First-principles data

FePtNi (space group P3m1, #156)
functional: LDA
net magnetic moment μ: 1.24 μ_B/atom